Simulation summary

Formula  Symmetry  Method  Remark  Result
CaY3Pt4  I4/mmm  DFT-r2SCAN  -  atomic volume 21.0 A^3/atom
TiNb14Mo  Cmmm  DFT-r2SCAN  -  ΔH_f -0.01 eV/atom
Mo2Cr  No. 63  DFT-r2SCAN  metallic, and in good metals electrons carry most of the heat  K/G 1.77; longitudinal sound velocity 6.28 km/s; shear sound velocity 3.56 km/s; average speed of sound 3.96 km/s; Debye temperature T_D 484 K; amorphous limit of the lattice thermal conductivity 1.3 W m⁻¹ K⁻¹
InSnSb  No. 186  r2SCAN+rVV10  -  avg. Bader charge (In) 0.31 e; avg. Bader charge (Sn) 0.19 e; avg. Bader charge (Sb) -0.50 e